Calculated properties

interstitial H near the interface of orthorhombic HfO2(100) on amorphous SiO2, 1.5 Å into the amorphous SiO2 from interface 2, bonded to 1 O at charge +1, bonded to 1 Hf + 1 Si at charge -1; HSE06 hybrid DFT (remark: one site in one model; its depth differs with its charge); net spin moment (charge state -1) 0.00 μB; length of the H atom's shortest bond, to Si (charge state -1) 1.637 Å; intrinsic atomic orbital (IAO) charge of the H atom (charge state -1) -0.28 e
ordered Ga0.5Al0.5Sb in P-4m2, point defect N_Sb, chemically ordered alloy; r2SCAN+rVV10; unpaired electrons (charge 0) 0.0; unpaired electrons (charge -1) 1; unpaired electrons (charge -2) 0.0; local moment on the N atom (charge -1, in its PAW sphere) 0.06 μB